| Formula | Symmetry | Theory | Remark | Optical absorption edge at 1 μm⁻¹ (direct transitions only) [eV] | Calculated onset energy in excess of the band gap E_g [eV] | Optical absorption edge at 10 μm⁻¹ (direct transitions only) [eV] | α_dir(589 nm) [per μm] | Theoretical maximum power conversion efficiency of a 0.5 μm thick solar cell from direct absorption [%] |
|---|---|---|---|---|---|---|---|---|
| C16H14ClNO3S | No. 1 | r²SCAN+rVV10 shifted to the HSE06 gap | - | 3.40 | 0.12 | 3.40 | 0.00 | 1.6 |
| CuB2O4 | I-42d | r²SCAN shifted to the HSE06 gap | - | 3.87 | 0.12 | 4.12 | 0.00 | 0.2 |
| HfEuLi2F8 | No. 82 | r²SCAN shifted to the HSE06 gap | - | 3.21 | 0.02 | 3.24 | 0.00 | 1.1 |
| CaMn2P4O14 | No. 1 | r²SCAN+U shifted to the HSE06 gap | - | 3.06 | 0.15 | 5.11 | 0.00 | 3.9 |
| Ba2Pd(PO4)2 | C2/m | r²SCAN shifted to the HSE06 gap | - | 4.29 | 0.69 | 5.14 | 0.00 | 0.1 |
| V2GdK3O8 | No. 11 | r²SCAN shifted to the HSE06 gap | - | 5.30 | 0.07 | 5.42 | 0.00 | 0.0 |
| Cs2HgIBr3 | P21/m | r²SCAN+rVV10 shifted to the HSE06 gap | - | 3.39 | 0.04 | 3.81 | 0.00 | 1.8 |
| SnSiO3 | No. 13 | r²SCAN shifted to the HSE06 gap | - | 3.61 | 0.15 | 4.33 | 0.00 | 0.8 |
| C26H34Cl4NOPPd | No. 1 | r²SCAN+rVV10 shifted to the HSE06 gap | - | 3.67 | 0.02 | 3.97 | 0.00 | 0.4 |
| tetragonal WCaSr2O6 | - | r²SCAN shifted to the HSE06 gap | - | 4.82 | 0.27 | 5.00 | 0.00 | 0.0 |
| LiVO2F2 | P21/c | r²SCAN shifted to the HSE06 gap | - | 3.82 | 0.09 | 3.83 | 0.00 | 0.2 |
| N2H8NaVF6 | No. 12 | r²SCAN+U shifted to the HSE06 gap | - | 7.30 | 3.70 | 7.62 | 0.00 | 0.0 |
| Fe2Sr3O5Cl2 | No. 139 | r²SCAN+U shifted to the HSE06 gap | - | 3.85 | 0.19 | 3.99 | 0.00 | 0.2 |
| C17H16O3 | P21 | r²SCAN+rVV10 shifted to the HSE06 gap | - | 3.15 | 0.06 | 3.16 | 0.00 | 3.1 |
| C10H8Cl2N2OSV | No. 2 | r²SCAN+rVV10 shifted to the HSE06 gap | - | 3.44 | 0.01 | 4.96 | 0.00 | 1.0 |
| Nd(OH)2Cl | P21/m | r²SCAN shifted to the HSE06 gap | 4f levels left out | 7.11 | 0.66 | 7.52 | 0.00 | 0.0 |
| SnInF5 | No. 71 | r²SCAN shifted to the HSE06 gap | - | 4.86 | 1.22 | 4.87 | 0.00 | 0.0 |
| Na2Fe(HPO3)2 | Pnma | r²SCAN+U shifted to the HSE06 gap | - | 5.70 | 1.59 | 6.58 | 0.00 | 0.0 |
| DyFe3B4O12 | No. 152 | r²SCAN+U shifted to the HSE06 gap | 4f levels left out | 3.85 | 0.08 | 4.13 | 0.00 | 0.2 |
| CoAt2 | I-42d | r²SCAN+rVV10 shifted to the HSE06 gap | - | 2.92 | 0.15 | 3.01 | 0.00 | 5.2 |
| BiY3Na4S8 | No. 166 | r²SCAN shifted to the HSE06 gap+SOC | - | 3.22 | 0.30 | 3.22 | 0.00 | 2.4 |
| C3H3CsN2O3S | No. 14 | r²SCAN+rVV10 shifted to the HSE06 gap | - | 6.00 | 0.08 | 6.36 | 0.00 | 0.0 |
| Al7Se10 | No. 155 | r²SCAN+rVV10 shifted to the HSE06 gap | - | 3.25 | 0.21 | 4.14 | 0.00 | 2.3 |
| VNbPbO6 | No. 143 | r²SCAN shifted to the HSE06 gap | - | 3.27 | 0.32 | 3.58 | 0.00 | 2.1 |